DFT results

the gas-phase dissociative ionization e⁻ + CaMe2 → CaMe + CH3⁺ + 2 e⁻ | r2SCAN-D4//ωB97X-D3(BJ) (remark: not checked against measurements) | E_th (thermochemical, 0 K): 12.07 eV
dissociative (e,2e) reaction of gas-phase OsS leading to S⁺ and atomic Os | PBE0-D3(BJ)//ωB97X-D3(BJ) (remark: not checked against measurements; includes a large, rough spin-orbit shift) | E_th (thermochemical, 0 K): 14.58 eV
dissociative electron ionisation of an isolated SiCl molecule into Si⁺, neutral Cl and 2 outgoing electrons | r2SCAN-D4//ωB97X-D3(BJ) (remark: not checked against measurements) | E_th (thermochemical, 0 K): 12.74 eV
dissociative electron capture by gaseous MoOCl₂ to give MoOCl + Cl⁻ | PBE0-D3(BJ)//ωB97X-D3(BJ) (remark: not checked against measurements) | E_th (thermochemical, 0 K): 0.86 eV
gas-phase dissociative ionization e⁻ + Rh(MeCp)(CO) → Rh(CO) + MeCp⁺ + 2 e⁻ | ωB97M-V//ωB97X-D3(BJ) (remark: not checked against measurements; a ground state's spin is unsure) | E_th (thermochemical, 0 K): 10.83 eV
the gas-phase ion-pair formation e⁻ + NEt3 → CH3CHN(CH2CH3)2⁺ + H⁻ + e⁻, parent molecule: triethylamine | PBE0-D3(BJ)//ωB97X-D3(BJ) (remark: not checked against measurements) | E_th (thermochemical, 0 K): 7.99 eV
dissociative electron capture by gaseous TiI₂ to give TiI + I⁻ | ωB97M-V//ωB97X-D3(BJ) (remark: not checked against measurements) | E_th (thermochemical, 0 K): 0.59 eV
polar dissociation of an isolated MoCl(CO)₃ molecule to Mo(CO)₃⁺ and Cl⁻ by electron impact | CCSD(T)//ωB97X-D3(BJ) (remark: not checked against measurements) | E_th (thermochemical, 0 K): 8.15 eV
gas-phase ion-pair formation e⁻ + SbPhCl2 → SbCl2⁻ + Ph⁺ + e⁻ | ωB97M-V//ωB97X-D3(BJ) (remark: not checked against measurements; a ground state's spin is unsure) | E_th (thermochemical, 0 K): 9.11 eV
the gas-phase dissociative electron attachment e⁻ + Nb(SH) → Nb⁻ + SH | ωB97M-V//ωB97X-D3(BJ) (remark: not checked against measurements; an atom's spin-orbit lowering may be too small) | E_th (thermochemical, 0 K): 2.81 eV
reaction BOF(g) + e⁻ → BO⁻(g) + F(g) | PBE0-D3(BJ)//ωB97X-D3(BJ) (remark: not checked against measurements) | E_th (thermochemical, 0 K): 4.39 eV
gas-phase electron–AlF(NH₂) collision process yielding the Al(NH₂)⁺ fragment ion, a neutral F atom and 2 free electrons | B2GP-PLYP-D3(BJ)//ωB97X-D3(BJ) (remark: not checked against measurements) | E_th (thermochemical, 0 K): 13.28 eV
process e⁻ + SiCl(OSiH₃) → SiCl + SiH₃O⁻ (dissociative attachment, gas phase) | B2GP-PLYP-D3(BJ)//ωB97X-D3(BJ) (remark: not checked against measurements) | E_th (thermochemical, 0 K): 2.32 eV
the gas-phase dissociative electron attachment e⁻ + SeOF2 → SeF2 + O⁻ | r2SCAN-D4//ωB97X-D3(BJ) (remark: not checked against measurements) | E_th (thermochemical, 0 K): 3.27 eV
the gas-phase ion-pair formation e⁻ + HCO → CO⁺ + H⁻ + e⁻ | B2GP-PLYP-D3(BJ)//ωB97X-D3(BJ) (remark: not checked against measurements) | E_th (thermochemical, 0 K): 14.18 eV
reaction GeH₂I(g) + e⁻ → GeHI⁻(g) + H(g) | r2SCAN-D4//ωB97X-D3(BJ) (remark: not checked against measurements) | E_th (thermochemical, 0 K): 0.40 eV